VCoAl (space group Cmcm) | DFT (r2SCAN) | real part of the dielectric constant at a wavelength of 633 nm: -0.79 | Im(ε) at 633 nm: 22